Simulation summary

N on O's site next to interstitial Cu in monoclinic HfO2 (space group P21/c) (charge +1, spin 1/2, on the O site with 3 Hf at a mean 2.08 Å, about C1 symmetry, nucleus: Hf with 6 O at 2.05 to 2.23 Å and 1 N at 2.14 Å, 2.9 Å from the atom with the most spin) was studied in PBEsol on HSE06 geometries (remark: hardly checked against measurements for such a metal; the isotropic part lacks core polarization), where its Hf-177 isotropic HFCC equals -6.08 MHz and its dipolar ¹⁷⁷Hf hyperfine coupling constant T (A∥ = a_iso + 2T) equals -0.18 MHz.